{"formula": "fluorinated anatase TiO2 (101) with 5.2 terminal F per nm² plus 5.2 bridging F per nm²", "case": "Mo atom (in Cl2MoO2; bonded to 2 O and 2 Cl, and to 2 F of the surface) of reacted MoO2Cl2 (turned into Cl2FMoO2 (with F from the slab, on F and Ti)), at a coverage of 0.86/nm²", "xc": "PBEsol ΔSCF on r2SCAN+rVV10 geometries", "remark": "its lab check passed, but had no case like this; its calibration, in a metal, may not carry over; other products may be lower; less sure, as electrons probably drifted into a level that the hole pulls down; functionals disagree widely; less sure for a transition metal in a compound", "Mo 3d5/2 core ionization energy (relative to the vacuum level of the surface with no adsorbate, calibrated using one experimental peak) [eV]": 239.28}